Calculated properties

r2SCAN+rVV10 predicts that a (110)-oriented surface of InLaMgSr (space group F-43m) (film thickness 14.0 Å) has a work function φ of 3.28 eV.

DFT-PBEsol gives the (001) surface of CaRu4Sn6 (space group I-42m) (9.8 Å film) a work function φ of 4.61 eV.

rVV10 gives the V_Pt⁰ defect (next to 5 Se and 1 Te) in a sheet of ordered PtSe1.5Te0.5 (cell size N_atoms = 24) (remark: doubtful) a work function φ of 5.32 eV.

DFT-PBEsol predicts that a (101) thin film of Nb8Ru (film thickness ~9 Å, {310}-oriented with respect to the parent cubic axes, Hf in place of the outermost Nb) has a work function φ of 3.49 eV.